DFT results

According to GGA-PBE, CdZnS2 in R3m has an a-axis length of 4.013 Å, a unit-cell edge length c of 19.87 Å, a mass density of 4.348 g cm⁻³ and a mean nearest-neighbour (NN) spacing of 2.411 Å. At the r²SCAN level, TiZrSi2 in Pmc2_1 (-1% axial strain in the [001] direction) shows an a-axis length of 3.730 Å, a lattice parameter b of 5.179 Å, a unit-cell edge length c of 6.727 Å, a mass density of 4.990 g cm⁻³, a mean nearest-neighbour (NN) spacing of 2.538 Å and a min. Ti–1NN distance of 2.654 Å. At the GGA-PBEsol level, zinc-blende InP in F-43m shows an a-axis length of 5.874 Å, a mass density of 4.779 g cm⁻³ and a mean nearest-neighbour (NN) spacing of 2.543 Å. Experiment gives InP (F-43m) a = 5.86 Å (cubic) and a density of 4.787 g/cm³ (300 K). At the GGA-PBE level, spinel Cr2CdS4 in Fd-3m (ferromagnetic order) shows an a-axis length of 10.30 Å, a mass density of 4.187 g cm⁻³ and a mean nearest-neighbour (NN) spacing of 2.436 Å. In experiments on Cr2CdS4 (spinel, Fd-3m), the density is 4.23 g/cm³ (experimental density). In experiments on Cr2CdS4 (spinel, Fd-3m), a = 10.21 Å. According to LDA, Ag5NiSn2 in Pmm2 (at 6 GPa) has an a-axis length of 4.536 Å, a lattice parameter b of 5.599 Å, a unit-cell edge length c of 5.017 Å, a mass density of 10.89 g cm⁻³, a mean nearest-neighbour (NN) spacing of 2.734 Å and a min. Sn–1NN distance of 2.669 Å. According to GGA-PBE, FeNiLuO4 in R3m ((0001)-plane biaxial strain: -1%) has an a-axis length of 3.384 Å, a unit-cell edge length c of 24.74 Å, a mass density of 7.175 g cm⁻³, a mean nearest-neighbour (NN) spacing of 1.965 Å, a min. Fe–1NN distance of 1.880 Å and a longest Fe–X distance (X = first-shell neighbor) of 1.955 Å. According to GGA-PBE, TiZrHfN3 in P-6m2 has an a-axis length of 3.104 Å, a unit-cell edge length c of 16.07 Å, a mass density of 8.904 g cm⁻³, a mean nearest-neighbour (NN) spacing of 2.223 Å, a min. Ti–1NN distance of 2.193 Å and a longest Ti–X distance (X = first-shell neighbor) of 2.198 Å. At the GGA-PBE level, Ta2HfTi2Si5 in R3m shows an a-axis length of 3.653 Å, a unit-cell edge length c of 44.79 Å, a mass density of 7.472 g cm⁻³ and a mean nearest-neighbour (NN) spacing of 2.570 Å. At the GGA-PBEsol level, KBMo2O8 in P-3m1 (pressurized to 1.5 GPa) shows an a-axis length of 5.271 Å, a unit-cell edge length c of 6.755 Å, a mass density of 3.778 g cm⁻³, a mean nearest-neighbour (NN) spacing of 1.784 Å and an average distance from the B site to its 6 nearest neighbors of 1.676 Å. According to r²SCAN, Pb3STe2 in I4/mmm (-0.8% biaxial strain in the (001) plane) has an a-axis length of 4.478 Å, a unit-cell edge length c of 19.05 Å, a mass density of 7.902 g cm⁻³, a mean nearest-neighbour (NN) spacing of 3.065 Å, a min. S–1NN distance of 2.957 Å and a longest S–X distance (X = first-shell neighbor) of 3.166 Å. According to PBE+U, Nb2MnO7 in Cm has an a-axis length of 20.38 Å, a lattice parameter b of 3.876 Å, a unit-cell edge length c of 12.01 Å and a β angle of the conventional unit cell of 120.6 deg. At the GGA-PBE level, GaInPAs in Cm ((001)-plane biaxial strain: -1.5%) shows an a-axis length of 13.49 Å, a lattice parameter b of 4.064 Å, a unit-cell edge length c of 7.249 Å, a mass density of 4.917 g cm⁻³, a mean nearest-neighbour (NN) spacing of 2.456 Å and a min. As–1NN distance of 2.451 Å. At the GGA-PBE level, cubic Co3O4 (remark: doubtful) shows an a-axis length of 8.033 Å, a mass density of 6.170 g cm⁻³, a mean nearest-neighbour (NN) spacing of 1.892 Å, a min. Co–1NN distance of 1.876 Å and a longest Co–X distance (X = first-shell neighbor) of 1.932 Å. In the lab, it shows a = 8.07 Å (spinel) and a density of 6.11 g/cm³ (cubic, 298 K). At the GGA-PBEsol level, AlScY2O6 in P-6m2 shows an a-axis length of 3.509 Å, a unit-cell edge length c of 11.72 Å, a mass density of 4.593 g cm⁻³, a mean nearest-neighbour (NN) spacing of 2.007 Å, a min. Sc–1NN distance of 2.026 Å and a longest Sc–X distance (X = first-shell neighbor) of 2.056 Å. At the r²SCAN level, Sn4SiGeN8 in Pm shows an a-axis length of 8.494 Å, a lattice parameter b of 3.273 Å, a unit-cell edge length c of 8.536 Å, a mass density of 5.508 g cm⁻³, a mean nearest-neighbour (NN) spacing of 1.891 Å and a β angle of the conventional unit cell of 119.1 deg. At the r²SCAN level, Hf2ZrSr3O9 in P4/mmm ((110)-plane biaxial strain: -1.5%) shows an a-axis length of 4.112 Å, a unit-cell edge length c of 12.18 Å, a mass density of 6.899 g cm⁻³, a mean nearest-neighbour (NN) spacing of 2.206 Å, a min. Sr–1NN distance of 2.870 Å and a longest Sr–X distance (X = first-shell neighbor) of 2.944 Å.